Calculated properties

HSE06, with a whole hole gives orthorhombic AlYO3 (element: O, hole: whole) a first inflection point of the O K-edge (HSE06) of 533.5 eV, an O K-edge first-peak energy (HSE06) of 535.87 eV, a X-ray absorption cross-section at the first maximum of the oxygen K edge calculated with HSE06 of 1.018 Mb and a HSE06 O K-edge XANES main peak position of 541.7 eV.